First-principles data

According to r2SCAN, B at a vacancy trap on the Ti sublattice of AlTiN$_2$ (I4$_1$/amd, #141) (B coordinated to 3 N, one Al atom shifted from its own site onto the Ti sublattice) (remark: not checked against measurements; the lone vacancy reconstructs, with one Al atom moved from its own site to a site of Ti) has a binding energy of interstitial boron to the vacancy excluding ZPE (positive for attraction) of 4.02 eV and a ZPE-corrected binding energy of interstitial boron to the vacancy (positive for attraction) of 4.03 eV.

At the r2SCAN level, B at a vacancy trap on the Si sublattice of TiSi$_2$ (Cmcm, #63) (energetically preferred Si site, 2 Si and 6 Ti in the coordination shell of B) (remark: not checked against measurements) shows a binding energy of interstitial boron to the vacancy excluding ZPE (positive for attraction) of 2.67 eV and a ZPE-corrected binding energy of interstitial boron to the vacancy (positive for attraction) of 2.72 eV.

At the PBEsol on rescaled r2SCAN geometries level, B at a vacancy trap on the Zr sublattice of ZrSi$_2$ (Cmcm, #63) (B surrounded by 3 Si and 1 Zr, with matrix Si pushed off the lattice sites) (remark: not checked against measurements) shows a binding energy of interstitial boron to the vacancy excluding ZPE (positive for attraction) of 1.55 eV and a trapping energy of interstitial boron at the vacancy (positive if trapping is favourable, including r2SCAN zero-point energy) of 1.55 eV.